DFT results

Within TASK, an O vacancy close to the o-Hf0.5Zr0.5O2(100)/a-SiO2 heterointerface (4.5 Å into orthorhombic Hf0.5Zr0.5O2 from interface 2, site bonded to 1 Hf + 2 Zr) (remark: one site in one model; a metastable level in HSE06; the same calculation in HSE06 missed its lab check) is found to have a transition level above valence band of orthorhombic Hf0.5Zr0.5O2 (0/-1) of 4.70 eV and a transition level above valence band of orthorhombic Hf0.5Zr0.5O2 (-1/-2) of 4.72 eV.